formula, system, functional, remark, computed mean energy of the Sn p level in the gap (above the valence band edge) [eV], computed bottom of the Sn p level in the gap (above the valence band edge) [eV], computed top of the Sn p level in the gap (above the valence band edge) [eV], Sn p gap-state occupancy [%], share on Sn of the Sn p level in the gap [%]
3C-SiC (F-43m) with Sn on 6.25% of the C sites (3.0×10²¹ cm⁻³), "periodic array of neutral dopants, at the undoped r2SCAN lattice, no spin-orbit coupling", LAK on r2SCAN geometries, not checked against measurements; the valence band edge is ill-defined, 0.75, 0.30, 1.19, 100, 35